rearranged, initially bare m-HfO$_{2}$(001) slab with O replaced at an areal density of 2.8 nm⁻² by 2 F per O, 1.05 nm² supercell
functional: r2SCAN+rVV10
vacuum-level shift ΔE$_{vac}$ from the unmodified surface, with the slab-interior potential as reference: -0.03 eV